DFT results

La<sub>4</sub>GeSi<sub>3</sub> (Pmm2), +0.75% biaxial strain in the (001) plane by r²SCAN -> volume 26.5 A^3/atom